DFT results

formula & space group & case & theory & remark & result \\
\hline
IrCuF8 & Imm2 & -0.75% uniaxial strain along [100] & PBEsol & - & longest Ir–X distance (X = first-shell neighbor) 1.928 Å; mean transverse normal strain 0.204 % \\
CaIrS$_2$O & Cmcm & at 10 GPa & r2SCAN & - & longest Ir–X distance (X = first-shell neighbor) 2.315 Å; ΔV/V$_0$ -8.526 % \\
RuIr2Co & C2/m & -0.8% biaxial strain in the (001) plane & PBE & - & longest Ir–X distance (X = first-shell neighbor) 2.704 Å; ε$_⊥$ (normal to the (001) plane) 0.544 % \\
TiPtIr$_2$Si$_4$ & Pm & +1.5% uniaxial strain along [001] & PBEsol & - & longest Ir–X distance (X = first-shell neighbor) 3.079 Å; mean transverse normal strain -0.585 % \\
IrCuAl2 & Cmme & +1.2% biaxial strain in the (010) plane & PBEsol & - & longest Ir–X distance (X = first-shell neighbor) 3.198 Å; ε$_⊥$ (normal to the (010) plane) -0.732 % \\
IrPt$_2$ & Immm & +3% biaxial strain in the (001) plane & PBE & - & longest Ir–X distance (X = first-shell neighbor) 2.883 Å; ε$_⊥$ (normal to the (001) plane) -2.258 % \\
PtSn4-type IrSn$_4$ & - & -1.5% biaxial strain in the (001) plane & r2SCAN & - & longest Ir–X distance (X = first-shell neighbor) 2.766 Å; ε$_⊥$ (normal to the (001) plane) 1.647 % \\
Ir$_3$Co$_5$ & Fmm2 & -2.4% biaxial strain in the (100) plane & PBEsol & - & longest Ir–X distance (X = first-shell neighbor) 2.649 Å; ε$_⊥$ (normal to the (100) plane) 1.907 % \\
FeIrNi$_2$ & Pmm2 & at 12 GPa & PBE & - & longest Ir–X distance (X = first-shell neighbor) 2.630 Å; ΔV/V$_0$ -4.842 % \\
PtIrGe$_2$ & Pmc2$_1$ & +0.8% biaxial strain in the (001) plane & PBEsol & - & longest Ir–X distance (X = first-shell neighbor) 3.093 Å; ε$_⊥$ (normal to the (001) plane) -0.593 % \\
Ir2PtNiSi4 & Pm & -0.8% biaxial strain in the (100) plane & PBE & - & longest Ir–X distance (X = first-shell neighbor) 2.960 Å; ε$_⊥$ (normal to the (100) plane) 0.591 % \\
Ir$_2$Al$_9$ & P2$_1$/c & -1.2% uniaxial strain along [001] & PBE & - & longest Ir–X distance (X = first-shell neighbor) 2.604 Å; mean transverse normal strain 0.233 % \\
IrGe & Pnma & -1% biaxial strain in the (001) plane & r2SCAN & - & longest Ir–X distance (X = first-shell neighbor) 3.205 Å; ε$_⊥$ (normal to the (001) plane) 1.138 % \\
SrYIr4C4 & F222 & at 8 GPa & PBEsol & - & longest Ir–X distance (X = first-shell neighbor) 2.169 Å; ΔV/V$_0$ -3.465 % \\
RhIrO4 & Cmmm & -1% biaxial strain in the (100) plane & PBE & - & longest Ir–X distance (X = first-shell neighbor) 1.982 Å; ε$_⊥$ (normal to the (100) plane) 0.496 % \\
Ir$_2$Se$_3$ & Pbcn & -1.5% biaxial strain in the (001) plane & PBEsol & - & longest Ir–X distance (X = first-shell neighbor) 2.522 Å; ε$_⊥$ (normal to the (001) plane) 1.341 % \\
Ti$_3$IrSi$_4$ & Pm & -1.6% biaxial strain in the (001) plane & r2SCAN & - & longest Ir–X distance (X = first-shell neighbor) 2.647 Å; ε$_⊥$ (normal to the (001) plane) 2.111 % \\
IrNiGe2 & Pmn21 & - & PBE & - & longest Ir–X distance (X = first-shell neighbor) 3.050 Å \\
TaIr$_3$O$_8$ & Cmmm & -1.5% uniaxial strain along [001] & PBE & - & longest Ir–X distance (X = first-shell neighbor) 2.078 Å; mean transverse normal strain 0.602 % \\
RuIrO$_4$ & Cmmm & -2.4% biaxial strain in the (010) plane & r2SCAN & doubtful & longest Ir–X distance (X = first-shell neighbor) 1.975 Å \\
IrPtSi$_2$ & P2$_1$/m & +0.75% biaxial strain in the (001) plane & PBE & - & longest Ir–X distance (X = first-shell neighbor) 3.023 Å; ε$_⊥$ (normal to the (001) plane) -0.625 % \\
HfIr$_3$Rh$_3$As$_4$ & Amm2 & +2% biaxial strain in the (100) plane & PBE & doubtful & longest Ir–X distance (X = first-shell neighbor) 2.962 Å \\
MoIrCoNi & Pmmm & - & PBEsol & - & longest Ir–X distance (X = first-shell neighbor) 2.612 Å \\
MnIr$_3$ & Cmcm & -2% biaxial strain in the (001) plane & PBEsol & - & longest Ir–X distance (X = first-shell neighbor) 2.672 Å; ε$_⊥$ (normal to the (001) plane) 1.258 % \\